formula; symmetry; system; theory; remark; result
Ba5Ru2O10; P63/mmc; (0001) surface, ending in half a plane of O over Ba; r2SCAN meta-GGA; -; azimuthally averaged tensile surface stress 1.4 N/m
Ba4Mn3O10; Cmce; -; r2SCAN+U; -; "NN Mn–O separation 1.81 angstrom; NN Ba–O separation 2.63 angstrom"
Ba(NO3)Cl; Pnma, No. 62; substitutional S on the Cl site; DD-RSH-CAM; further charges may be stable; "(0/1−) CTL above the VBM 4.00 eV; (0/1−) CTL below the CBM 3.08 eV"
LaZnSn(10-10) surface; P63/mmc, No. 194; terminated by half a layer of La, with ZnSn beneath; r2SCAN meta-GGA; -; specific surface energy 1.28 J m-2
GaN; -; pair made of substitutional Mg on the Ga site and substitutional Zn on the Ga site; HSE06 hybrid DFT; -; "E_bind ((Mg_{Ga}-Zn_{Ga})^{0} from Mg_{Ga}^{0} + Zn_{Ga}^{0}, positive = bound) 0.26 eV; E_bind ((Mg_{Ga}-Zn_{Ga})^{1-} from Mg_{Ga}^{1-} + Zn_{Ga}^{0}, positive = bound) 0.18 eV; E_bind ((Mg_{Ga}-Zn_{Ga})^{2-} from Mg_{Ga}^{1-} + Zn_{Ga}^{1-}, positive = bound) -0.50 eV"
NiCoCr4S8; F-43m; (310) surface, ending in half a plane of S over Cr (out of NiCoCr2), half a plane of S, half a plane of Cr2S4, half a plane of S, NiCoCr (out of NiCoCr2), half a plane of S and Cr2S4, from the bulk band edges; r2SCAN meta-GGA; -; conduction band minimum below the vacuum level 5.57 eV
D023 TiAl3; I4/mmm; (101) surface, ending in half a plane of Al over Al and Ti; r2SCAN meta-GGA; -; work function 4.36 eV
SiO2; C2221, No. 20; substitutional N on the O site, on the 4b lattice site at 0, 0.15, 0.25; r2SCAN with HSE06 band edges; -; emission bandwidth at 300 K for electron capture by a center of charge 0 0.88 eV